First-principles data

KFeF3 (Pm-3m), Sr substituting for K, 1 in 8; WC; DOS near E_F (about ±0.4 eV) 0.650 states/eV per atom; DOS spin polarization near E_F -99.98 %; total magnetization of the cell 31 μ_B; largest atomic spin magnetic moment 3.554 μ_B
NbTi₈(001) surface (I4/mmm), 8.0 Å thin film; DFT (PBEsol); surface formation energy 1.84 J/m²
Co₃IrNb₄ (Pm); DFT (r2SCAN); V/N 14.9 Å³ per atom
Ca3Cd4 (Immm); PET-MAD-S 1.6 (machine-learned potential); Hill-averaged shear modulus G_H 16.94 GPa; Young's modulus (Voigt–Reuss–Hill average) 43.42 GPa; largest normal-mode wavenumber at the simulation cell's Brillouin-zone center 170.7 cm⁻¹; Voigt-Reuss-Hill Poisson ratio ν_VRH 0.282; polycrystalline longitudinal sound velocity 3.389 km s⁻¹; transverse acoustic velocity v_T in polycrystalline form 1.869 km s⁻¹
La2Zn2AsSbO2 (P4mm), Ga substituting for Zn, 6.25% Ga; DFT (r2SCAN); computed gap between the highest occupied and lowest unoccupied levels 0.000 eV
AgCuHfIn, (110) surface slab, thickness of about 14 Å, with substitution of the outermost Ag by Au; DFT (r2SCAN); DOS near E_F (about ±0.2 eV) 0.387 states/eV per atom
AgCa₆Pd₅ (Cmmm); r2SCAN+SOC; DOS near E_F (about ±0.4 eV) 0.318 states/eV per atom
AgMg₅Rh (P4/mmm), Agᵢ⁰ center, 28 atoms per supercell; rSCAN; DOS near E_F (about ±0.4 eV) 0.386 states/eV per atom
HfCo4Ag (F-43m), Al substituting for Co, 1 in 16; HISS; DOS near E_F (about ±0.4 eV) 0.241 states/eV per atom; DOS spin polarization near E_F 32.80 %; total magnetization of the cell 25.62 μ_B; largest atomic spin magnetic moment 2.052 μ_B
Ag₂GaZnZr₁₂ (Fm-3); DFT (PBEsol); ΔH_f -0.16 eV per atom
CoHfSi(100) surface (I4/mmm), 3.7 Å thin film; hybrid DFT (HSE06); computed energy gap 0.00 eV
K2PtCl6-type H₆K₂Si, F_{H} center, site fraction 1/24; DFT (r2SCAN); unit-cell edge length a 7.766 angstrom; average distance from the dopant site to its nearest neighbor 1.793 angstrom; volume change per atom 0.744 %
Ni₃Zr₂ (Cmce); r2SCAN+rVV10; computed energy gap 0.00 eV
Ta6WC7 (C2/m), neutral W vacancy, 56-atom cell, from the pure elements; DFT (PBEsol) (remark: doubtful); E_form 1.96 eV
CeCuOS (P4/nmm); hybrid DFT (HSE06); largest atomic spin magnetic moment 0.906 μ_B
AuCu3Zn4 (P4/mmm); DFT (r2SCAN); DOS near E_F (about ±0.4 eV) 0.239 states/eV per atom